Simulation summary

With PET-MAD-S 1.6 (machine-learned potential), we obtain for In2AlGaO6 (space group No. 146) a volume of 11 Å³ per atom.

Calculations on GdAu2 (space group P6/mmm) (at 3 GPa) with WC yield a density of states within about 0.2 eV of the Fermi level of 0.850 states/eV per atom, a spin polarisation near the Fermi level of -20.35 % and a largest spin moment on one atom of 6.927 μB.

Calculations on BiScO3 (space group R3c) (at 5 GPa) with CHGNet 0.3.0 (machine-learned potential) yield a shear modulus (Hill average) of 30.44 GPa, a Young's modulus (Hill average) of 84.41 GPa, an elastic constant C11 of 198.9 GPa, an elastic constant C12 of 148.7 GPa, an elastic constant C13 of 93.44 GPa and an elastic constant C33 of 122.9 GPa.

With PBE+U, we obtain for Mg3FeCoO6 (space group No. 167) a lattice constant a of 8.767 Å and a lattice constant c of 9.971 Å.